Calculated properties

Crystal, Symmetry, System, Theory, Static dielectric constant κ
CsK2O8P2Sc, P-3m1, "ε = +2.4% along [11-20], all other strain components zero", r²SCAN, 10